Computed values

The reaction O-H* + HfCp2Cl2 → O-Hf(C5H5)2Cl* + HCl (HfCp2Cl2 = dichlorobis(cyclopentadienyl)hafnium) at a full inhibitor layer of acetylacetone (enol) (bound by Hacac + OH* → C5H7O2* + H2O; 3.3 per nm²) on amorphous HfO₂ with 6.7×10¹⁴ OH/cm² (1.19 nm² surface unit cell, gas-phase pressure of 10 Pa) was studied in transition-state theory on rev-vdW-DF2//r2SCAN+rVV10 (remark: not checked against measurements; from a constrained structure, not a true saddle; one patch of a glass that a learned potential made; with estimated vibrations), where its log10 of the rate constant of the reaction from the adsorbed state in s⁻¹ (250 °C) equals -21.2.

cyclo[CH2CH2CH2CHCH] adsorbed on Ir(111) was studied in r2SCAN+rVV10//rev-vdW-DF2 (remark: the same calculation in rev-vdW-DF2 missed its lab check on binding energies), where its harmonic free energy of adsorption at 10 Pa (200 °C) equals -0.48 eV, its harmonic free energy of adsorption at 10 Pa (300 °C) equals -0.19 eV and its harmonic free energy of adsorption at 10 Pa (400 °C) equals 0.09 eV.

Within r2SCAN on r2SCAN+rVV10 geometries, a surface Ni atom (bonded to 4 Si, and to Cl of the adsorbate; 0.2 Å above the adsorbate-free surface's top heavy atom) beside reacted AlMe2Cl (split into CH3AlCl (on Ni and Si) and CH3 (on Si)) on bare NiSi(010), in the setting Pnma, whose b is the shortest axis (coverage 0.89 per nm²) (remark: the thin slab distorts; the surface is metastable, as it has a lower form; other products may be lower) is found to have a Bader charge of Ni (ground state) of -0.30 e and a Bader charge of Ni (with the core hole, counting its charge) of 0.06 e.

An O atom (bonded to 1 In and 2 Ga; 2.91 Å from the defect) at an O vacancy holding two H (charge 0; as one H on metal and a hydroxyl; the missing O was bonded to 3 In; nearest metals In at 2.0 Å, In at 2.1 Å, In at 2.3 Å, Zn at 3.0 Å and Zn at 3.2 Å) in a-InGaZnO₄ was studied in DFT-r2SCAN (remark: not checked against measurements; a learned potential made the glass; it may ionize in a larger cell; includes a lasting rearrangement of the glass; with the core hole its sign may differ), where its initial-state O 1s binding-energy shift (relative to its element's mean in the defect-free film) equals 0.46 eV and its initial-state O 1s binding-energy shift (relative to the same atom without the defect) equals -0.03 eV.

Within transition-state theory on ωB97M-V//r2SCAN+rVV10, the etch step (*O)2SiF2 + HCl(g) → (*O)SiClF2 + *OH (HCl breaking the Si-O back bond; once the site has reacted with 1 HF) on amorphous SiO2 with 4.1 OH per nm² (at a site where one Si atom starts bonded to F at 1.57, F at 1.57, O at 1.61, O at 1.61 Å, 1.45 nm² cell) (remark: r2SCAN+rVV10 missed its lab check on barriers; one patch of a glass that a learned potential made; one site of one small amorphous model; the surface is metastable, as it has a lower form) is found to have a log10 of the rate of crossing the barrier in s⁻¹ (from the gas at 1 Torr, per free site, 25 °C) of -16.3, a log10 of the rate of crossing the barrier in s⁻¹ (from the gas at 1 Torr, per free site, 250 °C) of -8.6, a log10 of the rate of crossing the barrier in s⁻¹ (from the gas at 1 Torr, per free site, 600 °C) of -4.4, a log10 of the rate constant of crossing the barrier in s⁻¹ (from the adsorbed state, 25 °C) of -12.5, a log10 of the rate constant of crossing the barrier in s⁻¹ (from the adsorbed state, 250 °C) of -2.1 and a log10 of the rate constant of crossing the barrier in s⁻¹ (from the adsorbed state, 600 °C) of 3.4.

Within harmonic transition-state theory on optB88-vdW//rev-vdW-DF2, cyclo[C(CC)CHCHC(CH₂)CHCH]* + * → cyclo[C(CC)CHCHC(CH)CHCH]* + H* over Ru(0001) (remark: the same calculation in rev-vdW-DF2 missed its lab check on barriers) is found to have a log10 of the forward rate constant in s⁻¹ (200 °C) of 6.5, a log10 of the forward rate constant in s⁻¹ (300 °C) of 7.6, a log10 of the forward rate constant in s⁻¹ (400 °C) of 8.4 and a log10 of the backward rate constant in s⁻¹ (300 °C, per site at unit coverages) of 7.7.

the reaction Mo(CO)₂(NO)(g) + e⁻ → Mo(CO)(NO)(g) + CO⁺(g) + 2e⁻ was studied in r2SCAN-D4//ωB97X-D3(BJ) (remark: not checked against measurements; a ground state's spin is unsure), where its thermochemical threshold energy at 0 K equals 15.76 eV.

the coincidence interface of Mo(110) with O-terminated α-quartz SiO2(0001) (domain-matched at 17:6 surface unit cells, 4.7° twist, SiO₂ carrying strains of -0.9% and -4.3%) was studied in DFT-r2SCAN (remark: not checked against measurements; an idealized interface; the partner is strained, as a thick film wouldn't be; the partner has distorted; the bare oxygen-rich face may have a lower form; its electronic or magnetic state is unsure), where its work of cleaving inside the Mo, leaving its interfacial layer attached equals 5.90 J/m².

A Ga atom (bonded to 4 O; 3.02 Å from the defect) at interstitial H (charge -1; as a hydroxyl; nearest metals Zn at 2.5 Å, Zn at 2.7 Å, Zn at 2.8 Å, Ga at 2.9 Å and Ga at 3.0 Å) in amorphous Ga-Zn-O with Ga:Zn = 1:2 was studied in LAK on r2SCAN geometries (remark: such values missed their lab check; a learned potential made the glass; it may ionize in a larger cell; metals trap two of the electrons, and in HSE06 such forms are almost never as stable as charge +1), where its quadrupole coupling C_Q of ⁷¹Ga equals 16.7 MHz.

Within DFT-HSE06, the point defect La_Hf in monoclinic HZO (HfZrO₄) (Pc) (polar orthorhombic, layer-by-layer Hf/Zr ordering on (001), defect charge 0, total spin 1/2, defect point group ≈ C1) (remark: a lower, rearranged state exists; the defect's images may have set the spin's place) is found to have a net spin on all the Hf atoms of -0.03 electrons, a net spin on all the La atoms of 0.01 electrons, a net spin on all the O atoms of 1.03 electrons and a net spin on all the Zr atoms of -0.01 electrons.

orthorhombic TiPdGe (Pnma) (geometry optimized at the r²SCAN level, axis convention b < a < c) was studied in DFT-HSE06 (remark: its Fermi surface is small, so slight doping could change this greatly; this method found a gap on its coarse mesh, which may be false), where its ballistic conductance per area (across the (001) plane) equals 0.0301 ×10¹⁵ S/m², its ballistic conductance per area (across the (100) plane) equals 0.0240 ×10¹⁵ S/m², its ballistic conductance per area (across the (010) plane) equals 0.0387 ×10¹⁵ S/m², its ballistic conductance per area (across the (110) plane) equals 0.0358 ×10¹⁵ S/m², its ballistic conductance per area (across the (101) plane) equals 0.0264 ×10¹⁵ S/m² and its ballistic conductance per area (across the (011) plane) equals 0.0373 ×10¹⁵ S/m².

Within HSE06//r2SCAN+rVV10, the reaction OH(surface) + HF(g) → F(surface) + H2O(g) on OH-terminated 4H-SiC(0001) (one OH per surface Si) with 12.2 OH/nm² replaced by F (A = 0.98 nm² per surface cell) (remark: r2SCAN+rVV10 missed its lab check on metals; a rebuilt layer, which a real surface needn't reach; on the hexagonally stacked one of this polytype's two terraces; the starting surface has a lower form) is found to have a mean reaction energy (from zero up to this coverage) of -0.26 eV and a mean reaction energy (from 9.2 per nm² up to this coverage) of -0.22 eV.

An isolated 0.59 nm thick (101) slab of tetragonal molybdenum disilicide (MoSi₂) (I4/mmm) (6 atomic planes, both sides ending in Si 0.99 Å above the adjacent Mo plane as cut, ordered Cl overlayer adsorbed on the upper side at 7.4 atoms nm⁻², current in the [11̄1̄] direction at 300 K) was studied in RPBE on rescaled r2SCAN geometries (remark: not checked against measurements; the adsorbed atoms are so close that they probably repel and overlap), where its ballistic conductance per width equals 2.67 G₀/nm, its ballistic conductance per cross-sectional area equals 0.346 ×10¹⁵ S/m², its ratio to the bulk's ballistic conductance per area equals 2.38, its ratio to the bulk's conductivity (at the same constant relaxation time) equals 1.46 and its ratio to the clean film's ballistic conductance (along the same crystal direction) equals 0.582.

An O atom (bonded to 4 In at 2.12 to 2.27 Å) in amorphous In-Ga-O with In:Ga = 3:1 (non-defective cell, melt-quench realization 4) was studied in r2SCAN with semicore states (remark: such values missed their lab check; a learned potential made the glass), where its quadrupole coupling C_Q of ¹⁷O equals 2.20 MHz.

O interstitial in amorphous In-Ga-Zn-O (In:Ga:Zn = 4:1:1) (peroxo site, q = 0 geometry: d(O–Zn) = 2.04 Å, d(O–In) = 2.20 and 2.46 Å, d(O′–In) = 2.10 and 2.35 Å) was studied in DFT-HSE06 (remark: a learned potential made the glass; not checked against measurements, and a related check on crystals missed; a single hole may be bound too weakly; one site in one model), where its transition level below conduction band (0/-1) equals 0.29 eV, its transition level below conduction band (-1/-2) equals 1.20 eV, its transition level above valence band (0/-1) equals 1.83 eV and its transition level above valence band (-1/-2) equals 0.91 eV.

gaseous HfCp2(OMe) (name: bis(cyclopentadienyl)(methoxo)hafnium) was studied in B2GP-PLYP-D3(BJ)//ωB97X-D3(BJ) (remark: not checked against measurements; more diffuse functions might bind the anion more; the ion is at best metastable), where its adiabatic electron affinity equals 0.08 eV and its anion vertical detachment energy equals 0.15 eV.

Within DFT-HSE06, Zn on Ga's site in wurtzite GaN (P63mc) (in its lowest form at each charge) (remark: not checked against measurements) is found to have a lowest principal value of the elastic dipole (positive if it expands the crystal) (charge 0) of -0.3 eV, a middle principal value of the elastic dipole (positive if it expands the crystal) (charge 0) of 4.2 eV and a highest principal value of the elastic dipole (positive if it expands the crystal) (charge 0) of 4.4 eV.

Within RPBE//rev-vdW-DF2, N₂H₄ adsorbed on ethylbenzene-precovered Mo(110) (1.1 PhEt/nm²) (1.75 nm² cell, PhEt: ethylbenzene) (remark: the same calculation in rev-vdW-DF2 missed its lab check on clean surfaces) is found to have an adsorption energy (negative if bound) of -0.70 eV.

N on O's site next to interstitial H in anatase TiO2 (I41/amd) (charge +1, spin 1/2, about Cs symmetry, nucleus: O with 3 Ti at 1.92 to 2.05 Å, 2.55 Å from the atom with the most spin, mean of 2 alike) was studied in DFT-HSE06 (remark: this charge is never the stable one), where its isotropic ¹⁷O hyperfine coupling a equals -14.6 MHz, its axial ¹⁷O hyperfine coupling b (A∥ = a + 2b) equals -8.91 MHz, its quadrupole coupling eQVzz/h of ¹⁷O equals 2.05 MHz, its field-gradient asymmetry η equals 0.74, its net spin on the atom (in its Voronoi cell) equals 0.052 electrons and its net s spin on the atom (in its PAW sphere) equals 0.002 electrons.

an O vacancy near the interface between amorphous Al₂O₃ and bixbyite In₂O₃(001), Al₂O₃ on top (2.4 Å into the bixbyite In2O3 from interface 1, total charge +1, reaction: H in the O vacancy → the vacancy + H on a nearby anion) was studied in HSE06 + transition-state theory with a kT/h prefactor (remark: one path at one site in one model; not checked against measurements), where its log10 of the zero-point-corrected forward rate per second (at 125 °C) equals -8.2 and its log10 of the zero-point-corrected forward rate per second (at 400 °C) equals 0.7.

the gas-phase dissociative ionization e⁻ + Se(tBu)Cl → Se(tBu) + Cl⁺ + 2 e⁻ was studied in CCSD(T)//ωB97X-D3(BJ) (remark: not checked against measurements), where its thermochemical threshold energy at 0 K equals 15.61 eV.

Within optB88-vdW//rev-vdW-DF2, CHCCHCC adsorbed on Sc/Si-terminated ScSi(010) (axes c < a < b) (remark: the same calculation in rev-vdW-DF2 missed its lab check) is found to have a formation energy (against CH4(g) and H2(g)) of 6.95 eV.

an adlayer of C2H5 on Pt(111) (1.29 nm² cell) was studied in rev-vdW-DF2, where its mean formation energy per adsorbate (7.0 per nm², against CH4(g) and H2(g)) equals 1.13 eV, its mean formation energy per adsorbate (7.8 per nm², against CH4(g) and H2(g)) equals 1.36 eV and its mean formation energy per adsorbate (9.3 per nm², against CH4(g) and H2(g)) equals 1.78 eV.

A Ga atom (bonded to 4 O; 3.16 Å from the defect) at interstitial H (charge +1; as a hydroxyl; nearest metals Ga at 2.4 Å, Zn at 2.6 Å, Zn at 2.8 Å, Ga at 2.8 Å and In at 3.0 Å) in amorphous In-Ga-Zn oxide (In:Ga:Zn = 1:1:2) was studied in DFT-r2SCAN (remark: such values missed their lab check; a learned potential made the glass), where its quadrupole coupling C_Q of ⁷¹Ga equals -18.2 MHz and its field-gradient asymmetry η equals 0.73.

O interstitial in amorphous In-Ga-Zn-O (In:Ga:Zn = 1:1:4) (at a site where it rests at charge 0 as a peroxide ion, with O bonded to Zn at 2.09 Å, Zn at 2.48 Å, In at 2.58 Å, and O bonded to Zn at 2.07 Å, In at 2.20 Å, In at 2.23 Å, Fermi level at the conduction band minimum, against ½O2) was studied in DD-PBE0 (remark: a learned potential made the glass; not checked against measurements, and a related check on crystals missed; a single hole may be bound too weakly; one site in one model), where its formation energy (charge -1) equals -0.02 eV.

Within HSE06 on r2SCAN geometries, an In atom (bonded to 5 O; 2.49 Å from the defect) at interstitial H (charge +1; as a hydroxyl; nearest metals Zn at 2.5 Å, In at 2.5 Å, Ga at 2.5 Å, Zn at 2.6 Å and In at 2.7 Å) in a-InGaZnO (In:Ga:Zn = 1:3:2) (remark: such values missed their lab check, which had only other elements; a learned potential made the glass) is found to have a quadrupole coupling C_Q of ¹¹⁵In of 224 MHz.

the gas-phase reaction Ge(OiPr)2 → GeH(OiPr) + Me2CO was studied in r2SCAN-D4//PBE0-D3(BJ) (remark: not checked against measurements; the saddle lies below the separated products), where its activation enthalpy at 298 K (one step) equals 112.6 kJ/mol.

An In atom (bonded to 6 O; 3.58 Å from the defect) at an O vacancy holding one H (charge +1; as H on metal; the missing O was bonded to 1 In and 3 Zn; nearest metals In at 1.9 Å, Zn at 2.0 Å, Zn at 2.0 Å, Zn at 2.3 Å and Zn at 3.4 Å) in amorphous In-Zn oxide (In:Zn = 1:3) was studied in HSE06 on r2SCAN geometries (remark: such values missed their lab check, which had only other elements; a learned potential made the glass; includes a lasting rearrangement of the glass), where its quadrupole coupling C_Q of ¹¹⁵In equals 212 MHz.

ZrO₂ + 12.5 at.% Te (cation basis), orthorhombic Pbca, antipolar (unstressed, disorder represented by a single Zr₂₈Te₄O₆₄ quasirandom cell) was studied in r2SCAN+rVV10 (remark: not checked against measurements), where its energy relative to the polar Pca21 phase equals 13.1 meV per formula unit.

The [112̄]-oriented open step edge on the (111) face of cubic rhodium metal (Rh) (Fm3̄m) (unreconstructed monolayer-high step modeled by a (243) vicinal slab with 8.0 Å terraces, at the Rh site having 6 neighbors within a radius of 3.20 Å) was studied in DFT-PBEsol, where its outward displacement from the bulk site (normal to the vicinal surface) equals -0.15 Å, its mean change in its bond lengths from the bulk equals -2.7 % and its centre of its occupied d states (relative to the Fermi level) equals -2.20 eV.

ε-tantalum mononitride (P6̄2m) was studied in rev-vdW-DF2, where its energy of a P-6m2 structure above this one equals 0.012 eV/atom.

gaseous Mo(MeCp)2 (name: bis(methylcyclopentadienyl)molybdenum) was studied in ωB97X-D3(BJ), where its zero-point energy equals 6.108 eV.